| compound | symmetry | case | method | remark | result |
|---|---|---|---|---|---|
| α-alumina | R-3c | Y–vacancy complex (Y_Al–V_O), net spin 1 μB at charge +3 and 0 μB at charge +2 | DD-r2SCAN + one-dimensional multiphonon theory with HSE06 coupling | the repulsion is overstated; such values missed their lab check badly, and real capture can be far faster | direct NMP hole capture cross section, 300 K, charge state +2 1.1e-20 cm² |
| Cu interstitial near the SiO2/Si3N4 interface | - | 0.5 Å into the amorphous SiO2 from interface 2, bonded to 2 N + 2 O at charge +2, bonded to 1 N + 1 O + 2 Si at charge -1 | r2SCAN meta-GGA | one site in one model; a metastable level in HSE06; not converged with the cell's size; the same calculation in HSE06 missed its lab check | 0/-1 CTL referenced to the VBM of amorphous Si3N4 2.27 eV |
| rutile germanium dioxide | - | Al–Ga complex (Al_Ge–Ga_Ge), charge 0, spin 1, about Cs symmetry, nucleus: O with 2 Ge at 1.97 to 2.01 Å and 1 Ga at 2.06 Å, 3.0 Å from the atom with the most spin | HSE06 hybrid DFT | - | isotropic ¹⁷O hyperfine constant A_iso -27.3 MHz; ¹⁷O dipolar hyperfine coupling T (A∥ = a_iso + 2T) -62.8 MHz; eQV_zz/h at the ¹⁷O nucleus -11.6 MHz; asymmetry parameter η 0.36; spin density integrated over the atom's Voronoi cell 0.825 electrons; local s-channel spin population (PAW-sphere projection) 0.013 electrons |
| hexagonal La2O3 | P-3m1 | Al on La's site next to Zr on La's site, charge -1, atom: Al with 4 O at 1.77 to 1.83 Å, 1 Zr at 3.17 Å and 2 La at 3.23 Å, part of the defect | HSE06 ΔSCF on r2SCAN geometries | such values missed their lab check, which had only other elements | Al 2p core-level binding energy shift relative to substitutional Al on the La site in charge state 0 -0.25 eV |
| the reaction Ti(N(CH3)2)3(Cp)* → Ti(cyclo[CCHCHCHCH])(N(CH3)2)3* + H* on Si/Ti-terminated C54-TiSi2(131) (axes a < b < c) | - | - | harmonic transition-state theory on rev-vdW-DF2 | this method missed its lab check on barriers; an adsorbate's ring lies on the surface, and has nearly left its metal; the barrier may be too low, as DFT didn't follow the whole path | log10 kf(200 °C) in s⁻¹ 11.7; log10 kf(300 °C) in s⁻¹ 11.8; log10 kf(400 °C) in s⁻¹ 11.9; log10(k_rev/s⁻¹) at 300 °C, per site at unit coverages 6.9 |
| ordered Hf0.5Zr0.5O2 | Pc | Sc–vacancy complex (Sc_Hf–V_O), on the O site with 2 Hf + 2 Zr neighbours at a mean 2.19 Å, net spin 1 μB at charge 0 and 0 μB at charge -1, in a metastable form at charge 0 | HISS | such values missed their lab check | photoluminescence linewidth at 0 K for recombination of a conduction-band electron with the defect in charge state 0 0.49 eV |
| clean Al(111) surface after addition of 21.8 F/nm² | - | recoil ejection of AlF from the surface, kick along the outward normal to the group AlF as a whole with ligands that it shared with its neighbours, which has 3 Al-Al, 5 Al-F and 1 F-Al bonds to the surface and whose Al lies 1.01 Å below the highest atom, 0.83 nm² cell at 0 K | r2SCAN+rVV10 on r2SCAN geometries | the same calculation in r2SCAN missed its lab check on differences between elements' cohesive energies | E_removal (neutral AlF to infinite separation, unrelaxed) 11.20 eV |
| a shorted capacitor of polar (Pca21) ZrO2 (001) between RhAl(110) electrodes | - | 8 cation planes thick, CsCl-type RhAl strained to fit the film, abrupt single-domain model, polarization counted from cubic fluorite | r2SCAN+rVV10 | not checked against measurements | out-of-plane electric field Ez inside the film (negative if antiparallel to P) 3.0 MV/cm |
| Q³ α-cristobalite SiO2(101) surface (4.9 SiOH nm⁻²) | - | band of the O-H stretch of weakly hydrogen-bonded OH bonded to Si (one mode per cell) at the reacting site after the step O-Mo(NMe2)3* → O-MoH(NMe2)2* + MeN=CH2 (earlier: Mo(NMe2)4 binds at O-H and loses NMe2 as HNMe2), 1.6 nm² cell | rev-vdW-DF2 | such values missed their lab check in r2SCAN+rVV10; the product may have lower forms | harmonic wavenumber 3107 cm^-1 |
| freestanding (101)-oriented tetragonal HfO2 (P42/nmc) thin film with a thickness of 3 cation layers | - | indexed on a 3.6 × 3.6 × 5.2 Å cell, bare | r2SCAN+rVV10 | not checked against measurements; it may have no barrier to the lower form; only metastable | surface formation energy (mean of both faces) 1.5 J m⁻²; energy measured from that of the bulk P21/c monoclinic structure 845.3 meV per cation; E_rel with respect to the lowest minimum located for this film 21 meV per cation; vacuum-level difference ΔE_vac between the two sides (absolute value) 0.00 eV |
| Cu(100), with half a layer of Cl in fourfold hollows (c(2×2)) | - | recoil ejection of Cu from the surface, kick along the outward normal to the Cu atom, which has 8 Cu-Cu and 2 Cu-Cl bonds to the surface and lies 1.66 Å below the highest atom, 1.01 nm² cell at 0 K | r2SCAN meta-GGA | - | mean length of its Cu–Cu bonds with the surface prior to the kick 2.53 angstrom; mean length of its Cu-Cl bonds to the surface before the kick 2.44 angstrom; q(Cu) of the kicked atom (Bader partitioning, before recoil) 0.25 e; avg. Bader charge (bonded Cl neighbors, pre-kick) -0.53 e; avg. Bader charge (bonded Cu neighbors, pre-kick) 0.13 e |
| dissociation of adsorbed CH3OH into adsorbed CH3O and H on C6H6-precovered Mo(110) (1.7 C6H6 per nm²) | - | 1.75 nm² cell | optB88-vdW//rev-vdW-DF2 | the same calculation in rev-vdW-DF2 missed its lab check on clean surfaces' barriers; any barrier to entering the layer is left out | ETS relative to the gas-phase reactant -0.47 eV |
| nitrided SiO2 on the polar faces of 4H-SiC | - | N atom (bonded to 1 H at 1.03 Å and 3 Si at 1.87 to 1.96 Å; bonded to the added H; 0.9 Å into the 4H-SiC from the interface at the C face (000-1) of 4H-SiC) at interstitial H (charge +1; 0.1 Å into the amorphous SiO2 from the interface at the C face (000-1) of 4H-SiC) in a stack | r2SCAN ΔSCF on HSE06 geometries | atoms' shifts narrowly missed their lab check; one small model of the interface | N 1s XPS peak position in binding energy (4H-SiC VBM at zero, calibrated to one measured peak) 399.30 eV |
| layered hexagonal (held flat) GaN with Nd on 25% of the cation sites | - | stress-free, one quasi-random Ga36Nd12N48 cell | r2SCAN meta-GGA | not checked against measurements | a lattice parameter 3.485 angstrom; unit-cell edge c 5.159 angstrom |
| clean GaAs(111)B-2×2 | - | reaction Si2H6(g) → SiH3* + SiH3* (dissociative adsorption) at two atoms of one trimer (bare As and bare As), 1.66 nm² cell | HSE06-D3(BJ)//r2SCAN+rVV10 | r2SCAN+rVV10 missed its lab check on barriers | forward reaction barrier from the adsorbed state 2.00 eV; apparent barrier referenced to separated reactants 1.38 eV; reverse reaction barrier 2.12 eV; overall activation energy, largest rise from any state to a later one 2.00 eV |
| lone N atom on free-standing monolayer h-BN with a four-atom defect hole consisting of one B site and its three neighbouring sites | - | where it lands | RPBE-D3(0) on r2SCAN+rVV10 geometries | bonds of the sheet break open | net magnetic moment 1 Bohr magnetons |
| reaction Ni(tmeda)Cl* + Al(C2H5)3Cl* → Ni(tmeda)(C2H5)Cl* + Al(C2H5)2Cl* on Al-terminated Ni2Al3(10-11) | - | tmeda: tetramethylethylenediamine | harmonic transition-state theory on rev-vdW-DF2 | this method missed its lab check on barriers; the path may rise further; only an estimate, as no saddle converged | 200 °C forward rate constant per site at unit coverages, log10(k/s⁻¹) 0.0; 300 °C forward rate constant per site at unit coverages, log10(k/s⁻¹) 2.0; 400 °C forward rate constant per site at unit coverages, log10(k/s⁻¹) 3.4 |
| 4H-silicon carbide | - | Mg atom occupying a Si lattice site (Mg_Si), 4H polytype, charge -1, nearly C3v symmetry, local vibrational mode: the 2nd highest of 4, mostly of atoms other than the defect's Mg, in a phonon gap | RPBE at r2SCAN's lattice | its lab check passed, but had no case like this | ω_harm (96-site cell, 1 k-point) 668 cm^-1 |
| the gas-phase dissociative electron attachment e⁻ + BMe2(OtBu) → BMe(OtBu)⁻ + CH3 | - | - | CCSD(T)//ωB97X-D3(BJ) | not checked against measurements | thermodynamic threshold energy at 0 K 4.04 eV |
| AlH(CH3)2* → AlH(CH3)* + CH3* step on a mixed Al/Ni-terminated NiAl(110) slab carrying 3.2 co-adsorbed CH2CHCH2 per nm² | - | 0.94 nm² cell | rev-vdW-DF2 | this method puts whole depositions too far uphill | ΔrE for separately adsorbed species 0.13 eV |
| silicon-rich hydrogenated amorphous silicon nitride (SiN:H) with 13% H (modelled as Si52N56H16) | - | one H2 molecule, at one cell's bottleneck, in a ring of 9 Si and 5 N atoms, centred 1.3 Å from the nearest atom of the undisturbed glass, closest contact H to H 1.91 Å | r2SCAN on r2SCAN+rVV10 geometries | not checked against measurements; the glass is a bond-switching model | permeation energy barrier ΔE_perm (top of the easiest pathway through the glass, with the free gas as zero) 1.29 eV; migration energy Em (deepest site to the peak of the lowest-barrier path across the glass) 1.31 eV |
| CH2CO(a) → CH2C(a) + O(a) on the Rh(100) facet | - | - | harmonic transition-state theory on optB88-vdW//rev-vdW-DF2 | the same calculation in rev-vdW-DF2 missed its lab check on barriers | log10 kf(200 °C) in s⁻¹ 1.3; log10 kf(300 °C) in s⁻¹ 3.4; log10 kf(400 °C) in s⁻¹ 4.9; log10(k_rev/s⁻¹) at 300 °C, per site at unit coverages 3.0; log10 γ at 300 °C, γ = reaction probability per gas-surface collision 0.0 |
| gas-phase dissociative ionization e⁻ + Zr(vinyl)(NMe2)3 → Zr(vinyl)(NMe2)2 + NMe2⁺ (rearranged) + 2 e⁻ | - | - | B2GP-PLYP-D3(BJ)//ωB97X-D3(BJ) | not checked against measurements | thermodynamic threshold energy at 0 K 9.64 eV |
| Ti at the Σ3 (111)[1-10] symmetric tilt grain boundary in bcc W | - | 1.44 solute atoms per nm² | RPBE | the same calculation in r2SCAN missed its lab check; the solute's site lies off the boundary plane | strongest-binding-site segregation energy, relative to the most stable site in bulk W (negative if bound) 0.10 eV |
| slab of hexagonal wurtzite Ga0.67Sc0.33N(0001) in contact on both sides with the Ti-terminated surface of short-circuited TiB2(0001) electrodes | - | 8 cation planes thick, ordered alloy with zigzag chains of the rarer cation, AlB2-type TiB2 strained to fit the film, single domain, at the interface that the polarization points toward | r2SCAN+rVV10 | not checked against measurements; the electrode is strained by up to 5.3%; an interface reacted; the film reconstructed here | interfacial Sc–Ti contact density (Sc in the film, Ti in the electrode) 10.6 per nm²; minimum Sc(film)–Ti(electrode) interatomic distance d_min 2.98 angstrom; mean contact distance between the film's scandium and the electrode's titanium atoms 2.99 angstrom |
| excess W atom in non-crystalline TiO2 | - | mean over cells' lowest sites | r2SCAN meta-GGA | not checked against measurements; a learned potential made the glass; charge or spin leaves the guest in some cells; a charge between them is left out, as it didn't stay on the guest | (6+/4+) defect level above the top of the valence band 2.49 eV |
| nickel monosilicide | Pnma | Ir at an interstitial site (Ir_i) | RPBE on r2SCAN geometries | not checked against measurements; it pushes an atom of Ni off its site | solution energy of Ir relative to bulk Ir 0.16 eV |
| amorphous In-Ga-Zn oxide (In:Ga:Zn = 1:3:6) | - | O atom (bonded to 1 Ga and 3 Zn; 2.99 Å from the defect) at an O vacancy (charge 0; the missing O was bonded to 4 Zn; nearest metals Zn at 1.6 Å, Zn at 1.8 Å, Zn at 1.9 Å, Zn at 2.6 Å and Ga at 3.5 Å) | r2SCAN meta-GGA | such values missed their lab check; a learned potential made the glass | C_Q (e²qQ/h) of ¹⁷O 4.07 MHz; electric field gradient asymmetry parameter 0.40 |
| RuTi | Pm-3m | Ir diffusing by the vacancy mechanism, on Ru's site, paired with a vacancy of Ru, rich limits set by the pure elements or spontaneous vacancies, ignoring other compounds | PBEsol on r2SCAN geometries | the same calculation in r2SCAN missed its lab check; an upper bound; diffusion in real samples may be far faster | activation energy of diffusion with equilibrium vacancies, Ru-rich 7.12 eV; activation energy of diffusion with equilibrium vacancies, Ti-rich 5.61 eV |
| the reaction Ru(CH2CHCHCH2)(PhEt)* + O* → Ru(CH2CHCHCH)(PhEt)* + OH* on Ru(10-15) | - | PhEt: ethylbenzene | harmonic transition-state theory on rev-vdW-DF2 | this method missed its lab check on barriers; an adsorbate's ring lies on the surface, and has nearly left its metal; a lower path, on which other bonds change too, may exist; a much lower path may exist; further bonds break past the saddle | log10(k_rev/s⁻¹) at 300 °C, per site at unit coverages -14.6 |
| wurtzite GaN | P63mc | interstitial Ta, net spin 0 μB at charge +5 and 1 μB at charge +4 | r2SCAN meta-GGA | the same atoms are lower as another defect; an unsure charge correction | generalised configuration coordinate offset ΔQ between the +5 and +4 charge states 2.76 amu^½ Å; largest shift in atomic position between the relaxed +5 and +4 charge states 0.16 angstrom |
| SiH2Cl2(ad) → SiHCl2(ad) + H(ad) on RuSi(110) (CsCl prototype, Ru/Si-terminated) with Ru precoverage 16.5 nm⁻² | - | 0.97 nm² cell | rev-vdW-DF2 | this method missed its lab check on clean surfaces' barriers; the program warned about an electronic state; an adsorbed state may be short-lived; it may split as it lands; the surface itself rearranges; no saddle was found on the path; further bonds break past the saddle | Ea along the proposed path (from the adsorbed reactant) 0.11 eV |